Simulation summary

DFT-r2SCAN predicts that a dilute solid solution of vanadium in Zr3Al3C5 (P63/mmc, hexagonal) (remark: it replaces Al; with a chemical potential of -0.5 eV for the replaced atom) has a dissolution energy from the elemental solute of 0.00 eV.